DFT results

We ran DFT-PBEsol on Bi3InAg2 (space group No. 38) (+1% isotropic strain within the (001) plane) and found that its density of states within about 0.2 eV of the Fermi energy is 0.424 states/eV per atom, its energy relative to the unstrained structure is 1.007 meV per atom and its mean biaxial stress (tension positive) is 0.637 GPa. We ran PET-OMat-S (machine-learned potential) on Mg2Zn4SeTe5 (space group P3m1) (on the lattice of Cd2Zn4SeTe5) and found that its elastic stiffness constant C44 is 14.16 GPa, its Poisson's ratio (Voigt–Reuss–Hill average) is 0.297, its vL (polycrystal) is 3.562 km/s, its polycrystalline transverse sound velocity is 1.913 km/s and its Debye temperature ΘD from the average sound velocity is 203.0 K. When C3H3IN2O3 (space group No. 11) is calculated with r²SCAN+D3(BJ), the bulk modulus K is 11 GPa. When C10H14N4NiO10 (space group P-1) (at 6 GPa) is calculated with rVV10, the effective mass of electrons is 3.65 m_e. When Cs2BaSn2Te4 (space group C2/m) is calculated with DFT-PBEsol, the effective mass of electrons is 0.24 m_e. We ran DFT (r2SCAN) on ordered MgGe0.5Sn1.5O3 (space group No. 8) (with the lattice vectors of Mg2CdSn3O6) and found that its harmonic mean of the directional hole effective masses is 2.542 m_e. When GdSH (space group P-6m2) is calculated with DD-r²SCANH, the highest spin moment of any atom is 6.807 Bohr magnetons. When Ca2Rh (space group I4/mcm) is calculated with hybrid DFT (HSE06) (remark: without LO-TO splitting), the highest phonon wavenumber at q = 0 (without LO–TO splitting) is 218 cm^-1. We ran rev-vdW-DF2 on NiZrAs (space group No. 63) (+0.8% isotropic strain within the (001) plane) and found that its cell volume per atom is 16.9 Å³ per atom. We ran DFT (r2SCAN) on Al4CoIr2 (space group No. 123) (with the lattice vectors of Cu2CoAl4) and found that its net spin moment is 0.08 μB/atom. We ran r²SCAN-L on YSc2GaC (space group P4/mmm) and found that its density of states within about 0.2 eV of the Fermi energy is 0.179 states/eV per atom. When AuCu2GeTe4 (space group I-42m) (+2% biaxial strain in the (001) plane) is calculated with DFT-PBEsol, the cell volume per atom is 27.1 Å³ per atom. When LuCsTe2 (space group No. 194) is calculated with CAM-B3LYP+SOC, the bulk modulus K is 29 GPa. We ran HSE06+D3 on SnCl3Br (space group No. 31) (at a pressure of 1 GPa) and found that its distance from chlorine to the furthest atom in its first coordination sphere is 2.291 Å and its (V − V0)/V0 is -14.20 %. We ran DFT-PBEsol on Al3NP2 (space group No. 156) (with the lattice vectors of Ga3NP2) and found that its Hill shear modulus is 45.57 GPa, its Young's modulus (Voigt–Reuss–Hill average) is 118.2 GPa, its elastic stiffness constant C11 is 151.0 GPa, its elastic stiffness constant C12 is 66.24 GPa, its elastic stiffness constant C13 is 55.92 GPa and its elastic stiffness constant C33 is 221.3 GPa. When AlBN2 (space group No. 156) (-0.75% isotropic strain within the (0001) plane) is calculated with DFT-PBEsol, the energy relative to the unstrained structure is 1.731 meV per atom and the mean biaxial stress (tension positive) is -4.318 GPa. When PtSnTi2Se8 (space group No. 10) is calculated with r²SCAN+D3(BJ), the cell volume per atom is 23.0 Å³ per atom. We ran DD-r²SCANH on C6H9N5Pd (space group No. 2) (at a pressure of 4 GPa) and found that its calculated min. direct gap is 5.817 eV. When Ir2Ru3Sc6 (space group No. 71) is calculated with LDA (VWN), the density of states within about 0.4 eV of the Fermi energy is 0.586 states/eV per atom. We ran DFT (r2SCAN) on GaMnNb (space group No. 194) (remark: doubtful) and found that its bulk modulus K is 133 GPa. When NiCoSi (space group No. 194) is calculated with DFT (LDA), the calculated band gap is 0.00 eV. When C12H6N2O2S2 (space group No. 14) (at a pressure of 6 GPa) is calculated with r²SCAN+D3(BJ), the distance from hydrogen to the furthest atom in its first coordination sphere is 1.077 Å and the (V − V0)/V0 is -18.85 %. We ran SevenNet-0 (machine-learned potential) on AlNiMoTa (space group No. 216) and found that its formation energy from the elements is -0.32 eV atom⁻¹. When 2H-InAs is calculated with TPSS (remark: doubtful: it includes the strain energy of another functional's geometry), the formation energy from the elements is -0.20 eV atom⁻¹. Experiment gives InAs (F-43m) a formation enthalpy of -58.6 kJ/mol (298 K).